DFT results

Crystal & Symmetry & Theory & Result \\
\hline
ZnNi4Mn7F24 & P312 & r²SCAN+U & energy of formation -2.67 eV per atom \\
MgAl2Se4 & P3m1 & r²SCAN & density 4.01 g/cm³; energy above competing phases 53 meV/atom; cohesive energy 3.83 eV/atom \\
Mg2Ni3P & R-3m & GGA-PBE & theoretical band gap 0.00 eV \\
KVMoO6 & P-1 & r²SCAN+rVV10 & shear modulus 17 GPa; Young's modulus 43 GPa \\
MgIn₂Te₄ & No. 166 & HSE & theoretical least direct gap 0.96 eV \\
PbSbF₉ & No. 15 & r²SCAN & energy to give off F2 1.53 eV per molecule; mass that the first step gives off as F2 7.6 % \\
Fr₃Ra₂SbBr₄ & No. 166 & the RPA on the volume (on PBEsol's orbitals) & volume by the RPA 47.80 Å³ per atom \\
CsNbN2 & I-42d & r²SCANh & theoretical band gap 2.67 eV \\